At the SevenNet-l3i5 (machine-learned potential) level, AuLaS2 (Pnnm, orthorhombic) shows a G_H of 12.97 GPa, an aggregate Young's modulus Y (VRH) of 35.49 GPa, a Hill-averaged Poisson ratio of 0.368, a longitudinal sound speed in the polycrystalline material of 3.135 km s⁻¹, an aggregate shear-wave velocity V_S of 1.432 km s⁻¹ and a Debye temperature from elastic constants of 161.7 K. According to HSEsol+SOC, AgLaZn2 (Fm-3m, cubic) has a N(E) within ~0.2 eV of E_F of 0.326 states/eV per atom and an average v_F of 4.839 10⁵ m/s.